Calculated properties

| formula | system | theory | remark | result |
|---|---|---|---|---|
| non-crystalline Ga-Zn oxide of metal composition Ga:Zn = 5:1 | Ga atom (bonded to 4 O at 1.83 to 1.89 Å), defect-free quenched configuration #5 | HSE06 on r2SCAN geometries | such values missed their lab check; a learned potential made the glass | quadrupole interaction constant C_Q of the ⁷¹Ga nucleus 10.5 MHz |
| a-InGaZnO (In:Ga:Zn = 1:4:1) | Ga atom (bonded to 5 O; 2.55 Å from the defect) at interstitial H (charge +1; as a hydroxyl; nearest metals Ga at 2.3 Å, Zn at 2.3 Å, Ga at 2.4 Å, Ga at 2.5 Å and In at 2.8 Å) | LAK on r2SCAN geometries | such values missed their lab check; a learned potential made the glass | quadrupole interaction constant C_Q of the ⁷¹Ga nucleus 12.1 MHz |
| a-InGaZnO (In:Ga:Zn = 5:1:6) | Ga atom (bonded to 4 O; 2.71 Å from the defect) at interstitial H (charge +1; as a hydroxyl; nearest metals In at 2.5 Å, In at 2.6 Å, In at 2.7 Å, Ga at 2.7 Å and Zn at 3.0 Å) | r²SCAN | such values missed their lab check; a learned potential made the glass; the sign means little, as η is near 1 | quadrupole interaction constant C_Q of the ⁷¹Ga nucleus 17.1 MHz; EFG asymmetry parameter η 0.90 |
| non-crystalline Ga-Zn oxide of metal composition Ga:Zn = 1:1 | Ga atom (bonded to 4 O; 3.44 Å from the defect) at interstitial H (charge -1; as a hydroxyl; nearest metals Ga at 2.5 Å, Ga at 2.6 Å, Zn at 2.6 Å, Zn at 2.9 Å and Zn at 3.4 Å) | HSE06 on r2SCAN geometries | such values missed their lab check; a learned potential made the glass; metals trap two of the electrons; includes a lasting rearrangement of the glass | quadrupole interaction constant C_Q of the ⁷¹Ga nucleus 21.1 MHz |
| a-InGaZnO (In:Ga:Zn = 10:1:1) | Ga atom (neighbours O at 1.83, 1.85 and 1.87 Å; H at 1.63 Å; nearest metal Ga at 2.98 Å; 1.63 Å from the defect) at an O vacancy holding one H (charge +1; as H on metal; the missing O was bonded to 2 Ga and 1 Zn; nearest metals Ga at 1.8 Å, Zn at 1.9 Å, Ga at 2.8 Å, Ga at 3.2 Å and In at 3.5 Å) | HSE06 on r2SCAN geometries | such values missed their lab check; a learned potential made the glass | quadrupole interaction constant C_Q of the ⁷¹Ga nucleus -7.1 MHz; EFG asymmetry parameter η 0.07 |
| non-crystalline In-Ga oxide of metal composition In:Ga = 3:1 | Ga atom (bonded to 5 O at 1.85 to 2.05 Å), defect-free quenched configuration #5 | r²SCAN | such values missed their lab check; a learned potential made the glass; the sign means little, as η is near 1 | quadrupole interaction constant C_Q of the ⁷¹Ga nucleus 6.1 MHz; EFG asymmetry parameter η 0.93 |
| amorphous In-Ga oxide (In:Ga = 1:1) | Ga atom (bonded to 4 O at 1.79 to 1.91 Å), defect-free, quenched sample 7 | r²SCAN | such values missed their lab check; a learned potential made the glass | quadrupole interaction constant C_Q of the ⁷¹Ga nucleus 20.8 MHz; EFG asymmetry parameter η 0.75 |
| a-InGaZnO (In:Ga:Zn = 2:3:1) | Ga atom (bonded to 5 O; 3.74 Å from the defect) at an O vacancy with one H 2.1 Å away (charge -1; as H on metal; the missing O was bonded to 1 In and 2 Ga; the metals nearest to the vacant site are Ga at 1.6 Å, Ga at 1.6 Å, In at 2.3 Å, Ga at 3.5 Å and Ga at 3.8 Å) | r²SCAN | such values missed their lab check; a learned potential made the glass; metals trap two of the electrons, and in HSE06 such forms are almost never as stable as charge +1 | quadrupole interaction constant C_Q of the ⁷¹Ga nucleus -10.5 MHz; EFG asymmetry parameter η 0.11 |
| amorphous Ga-Zn oxide (Ga:Zn = 2:1) | Ga atom (bonded to 5 O; 3.93 Å from the defect) at an O vacancy (charge +2; the missing O was bonded to 2 Ga and 1 Zn; nearest metals Zn at 1.9 Å, Ga at 1.9 Å, Ga at 3.0 Å, Zn at 3.3 Å and Ga at 3.5 Å) | r²SCAN | such values missed their lab check; a learned potential made the glass; the sign means little, as η is near 1 | quadrupole interaction constant C_Q of the ⁷¹Ga nucleus -10.3 MHz; EFG asymmetry parameter η 0.97 |
| non-crystalline In-Ga oxide of metal composition In:Ga = 1:2 | Ga atom (bonded to 4 O at 1.86 to 1.91 Å), defect-free quenched configuration #7 | HSE06 on r2SCAN geometries | such values missed their lab check; a learned potential made the glass; the sign means little, as η is near 1 | quadrupole interaction constant C_Q of the ⁷¹Ga nucleus 16.3 MHz |
| amorphous InGaZnO4 of low density (5.24 g/cm³) | Ga atom (bonded to 4 O; to 5 O without the defect; 2.64 Å from the defect) at interstitial H (charge +1; as a hydroxyl; nearest metals Ga at 2.4 Å, Ga at 2.6 Å, In at 2.8 Å, In at 3.1 Å and Zn at 3.3 Å) | r²SCAN | such values missed their lab check; a learned potential made the glass; includes a lasting rearrangement of the glass | quadrupole interaction constant C_Q of the ⁷¹Ga nucleus 20.1 MHz; EFG asymmetry parameter η 0.86 |
| a-InGaZnO (In:Ga:Zn = 1:2:1) | Ga atom (bonded to 4 O at 1.85 to 1.91 Å) (the higher in coupling of 2 such), defect-free quenched configuration #5 | r²SCAN | such values missed their lab check; a learned potential made the glass | quadrupole interaction constant C_Q of the ⁷¹Ga nucleus 21.9 MHz; EFG asymmetry parameter η 0.56 |
| a-InGaZnO (In:Ga:Zn = 3:1:1) | Ga atom (with a share of the trapped electrons; neighbours O at 1.86, 1.93 and 1.93 Å; nearest metal Ga at 2.45 Å; 2.62 Å from the defect) at interstitial H (charge -1; as a hydroxyl; nearest metals Zn at 2.5 Å, In at 2.6 Å, In at 2.6 Å, Ga at 2.6 Å and In at 2.9 Å) | r²SCAN | such values missed their lab check; a learned potential made the glass; metals trap two of the electrons, and in HSE06 such forms are almost never as stable as charge +1; includes a lasting rearrangement of the glass | quadrupole interaction constant C_Q of the ⁷¹Ga nucleus -33.7 MHz; EFG asymmetry parameter η 0.34 |
| amorphous Ga-Zn oxide (Ga:Zn = 1:2) | Ga atom (bonded to 4 O at 1.80 to 1.88 Å) (the lower in coupling of 2 such), defect-free, quenched sample 3 | HSE06 on r2SCAN geometries | such values missed their lab check; a learned potential made the glass | quadrupole interaction constant C_Q of the ⁷¹Ga nucleus -13.1 MHz |
| a-InGaZnO (In:Ga:Zn = 1:3:2) | Ga atom (bonded to 4 O; to 5 O without the defect; 2.31 Å from the defect) at an O vacancy holding one H (charge +1; as H on metal; the missing O was bonded to 2 Ga and 2 Zn; nearest metals Zn at 1.7 Å, Ga at 1.9 Å, Ga at 2.3 Å, Zn at 2.4 Å and Ga at 3.4 Å) | HSE06 on r2SCAN geometries | such values missed their lab check; a learned potential made the glass | quadrupole interaction constant C_Q of the ⁷¹Ga nucleus 18.1 MHz |
| a-InGaZnO (In:Ga:Zn = 3:2:1) | Ga atom (bonded to 4 O; 2.37 Å from the defect) at an O vacancy holding two H (charge +2; as one H on metal and a hydroxyl; the missing O was bonded to 2 In and 1 Ga; nearest metals In at 2.0 Å, In at 2.1 Å, Ga at 2.8 Å, Ga at 3.0 Å and Ga at 3.4 Å) | HSE06 on r2SCAN geometries | such values missed their lab check; a learned potential made the glass | quadrupole interaction constant C_Q of the ⁷¹Ga nucleus -23.4 MHz |
| non-crystalline In-Ga oxide of metal composition In:Ga = 1:5 | Ga atom (bonded to 4 O; 3.64 Å from the defect) at an O vacancy holding one H (charge -1; as H on metal; the missing O was bonded to 1 In and 2 Ga; nearest metals Ga at 1.3 Å, Ga at 2.0 Å, In at 2.2 Å, Ga at 3.5 Å and Ga at 3.6 Å) | LAK on r2SCAN geometries | such values missed their lab check; a learned potential made the glass; metals trap two of the electrons, and in HSE06 such forms are almost never as stable as charge +1 | quadrupole interaction constant C_Q of the ⁷¹Ga nucleus -8.9 MHz |
| Ga2O3 in the amorphous phase | Ga atom (bonded to 4 O; 3.98 Å from the defect) at an O vacancy (charge 0; the missing O was bonded to 3 Ga; nearest metals Ga at 1.6 Å, Ga at 1.8 Å, Ga at 2.1 Å, Ga at 3.1 Å and Ga at 3.3 Å) | LAK on r2SCAN geometries | such values missed their lab check; a learned potential made the glass | quadrupole interaction constant C_Q of the ⁷¹Ga nucleus -17.0 MHz |
| a-InGaZnO (In:Ga:Zn = 2:1:3) | Ga atom (bonded to 4 O at 1.83 to 1.87 Å) (the lower in coupling of 2 such), defect-free quenched configuration #4 | r²SCAN | such values missed their lab check; a learned potential made the glass | quadrupole interaction constant C_Q of the ⁷¹Ga nucleus 5.2 MHz; EFG asymmetry parameter η 0.74 |
| amorphous Ga-Zn oxide (Ga:Zn = 1:5) | Ga atom (bonded to 4 O; 3.87 Å from the defect) at interstitial H (charge -1; as a hydroxyl; nearest metals Zn at 2.5 Å, Zn at 2.5 Å, Zn at 3.3 Å, Zn at 3.4 Å and Zn at 3.6 Å) | r²SCAN | such values missed their lab check; a learned potential made the glass; it may ionize in a larger cell; metals trap two of the electrons, and in HSE06 such forms are almost never as stable as charge +1 | quadrupole interaction constant C_Q of the ⁷¹Ga nucleus 10.7 MHz; EFG asymmetry parameter η 0.61 |
| a-InGaZnO (In:Ga:Zn = 1:3:6) | Ga atom (bonded to 4 O; 3.54 Å from the defect) at an O vacancy with one H 2.5 Å away (charge -1; as H on metal; the missing O was bonded to 1 Ga and 2 Zn; the metals nearest to the vacant site are Zn at 1.3 Å, Ga at 1.7 Å, Ga at 2.8 Å, Zn at 2.9 Å and Zn at 3.4 Å) | HSE06 on r2SCAN geometries | such values missed their lab check; a learned potential made the glass; metals trap two of the electrons, and in HSE06 such forms are almost never as stable as charge +1 | quadrupole interaction constant C_Q of the ⁷¹Ga nucleus 13.0 MHz |